[RS-DDH] AgLi3Br3I (space group Cm): theoretical energy band gap = 5.5 eV
[MGGAC] IrTiP (space group F-43m): theoretical energy band gap = 1.3 eV
[DFT-PBEsol] AlGa2Tl2As5 (space group R3m): ΔEf = -0.1 eV per atom
[r2SCAN+SOC] PdPtCuTa (space group I-4m2): DOS within ~0.2 eV of EF = 0.850 states/eV per atom, mean carrier speed at the Fermi energy = 2.426 10⁵ m/s
[DFT-PBEsol] Ca2BaC3N6 (space group C2/m): isotropic aggregate VP = 5.477 km/s, transverse elastic wave velocity in the polycrystal = 2.391 km/s, θD from the mean sound velocity = 319.6 K
[HSE06@PBE] NaTaN2 (space group R-3m): theoretical energy band gap = 2.3 eV
[OFR2] Zr2SSe2Te (space group P3m1): DOS within ~0.2 eV of EF = 0.210 states/eV per atom
[DFT-HSE06] Zr2Pt3Al (space group R-3m): DOS within ~0.2 eV of EF = 0.673 states/eV per atom
[DFT-PBEsol] Pb2HfGeO8 (space group Imm2): ΔEf = -1.7 eV per atom
[PBE0] RuLaBa2O6 (space group R-3) (remark: not the ground state): theoretical energy band gap = 3.0 eV
[RPA@r2SCAN] MoLaN2 (space group P4/mmm): ΔEf = -1.0 eV per atom
[SevenNet-0+D3(BJ) (machine-learned potential)] Al2GaSc2N5 (space group R3m): elastic modulus C44 = 124.2 GPa, Poisson's ratio (Voigt–Reuss–Hill average) = 0.288, isotropic aggregate VP = 8.994 km/s, transverse elastic wave velocity in the polycrystal = 4.907 km/s, θD from the mean sound velocity = 766.4 K
[SCAN] Al6P5As (space group P-4m2), on the lattice of Ga6P5As: theoretical energy band gap = 1.7 eV
[DFT-PBEsol] SrGeP2 (space group I-42d) (remark: without LO-TO splitting): highest-frequency Γ mode without LO–TO splitting = 389 cm-1
[r2SCAN+D3(BJ)] Ti2SSe2Te (space group P3m1): lowest optical phonon frequency at Γ (imaginary shown as negative) = 28.63 cm-1
[DFT-r2SCAN] Ga4NAs2Sb (space group I-42m): conduction-band effective mass = 0.05 mₑ
[SevenNet-l3i5 (machine-learned potential)] RhCaSi5 (space group P4/mmm): lowest optical phonon frequency at Γ (imaginary shown as negative) = -162.8 cm-1
[WC] BiNb5 (space group Cmmm): DOS within ~0.4 eV of EF = 0.832 states/eV per atom
[WC] Ru2NbTi (space group P4/mmm), applied [100]–[001] shear of +3.6%: DOS within ~0.2 eV of EF = 1.066 states/eV per atom, mean carrier speed at the Fermi energy = 3.118 10⁵ m/s
[Hartree-Fock] NbLa2KO6 (space group C2/m), (010) plane strained biaxially by +3% (remark: without LO-TO splitting): highest-frequency Γ mode without LO–TO splitting = 851 cm-1
[DFT-PBEsol] GeS2 (space group I-42d): orientationally averaged electronic relative permittivity εr,∞ = 6.130, isotropically averaged refractive index n(λ → ∞) = 2.476, refractive index difference ne − no = 0.057; vs lab value: GeS2 (amorphous): refractive index = 2.2 (at 589 nm)
[PET-OMat-S (machine-learned potential)] NbFeF6 (space group Fm-3m): G_VRH = 22.88 GPa, Young's modulus (Voigt–Reuss–Hill average) = 62.07 GPa, elastic modulus C11 = 157.3 GPa, elastic modulus C12 = 29.48 GPa, elastic modulus C44 = 9.55 GPa, Poisson's ratio (Voigt–Reuss–Hill average) = 0.356
[SevenNet-l3i5 (machine-learned potential)] Pb3Co2Mn (space group Cmmm): ΔEf = 0.2 eV per atom
[DFT-r2SCAN] BiPbO2F (space group P2_1/m), uniaxial [001] strain of -0.75%: lowest optical phonon frequency at Γ (imaginary shown as negative) = 48.54 cm-1, orientationally averaged electronic relative permittivity εr,∞ = 4.629, isotropically averaged refractive index n(λ → ∞) = 2.151